Computed values

## ZnMoB$_4$C$_{16}$N$_{16}$ (space group P$\bar{3}$m1, no. 164)
r²SCAN+rVV10 results
bulk modulus: 22 GPa

## Cd$_2$Pb$_2$As$_3$P (space group C2, no. 5)
r²SCAN+rVV10 results
bulk modulus: 53 GPa

## Cu$_7$Ag (space group Pmmm, no. 47)
DFT (r2SCAN) results
bulk modulus: 150 GPa

## RbCaBr3 (space group Pnma)
r²SCAN+rVV10 results
bulk modulus: 20 GPa